Sc8Zr16AuC20SCl6 (P3m1) was studied in r²SCAN, where its density equals 5.33 g/cm³, its cohesive energy (E_coh) equals 6.77 eV/atom and its density of states at the Fermi level equals 0.095 per eV per atom.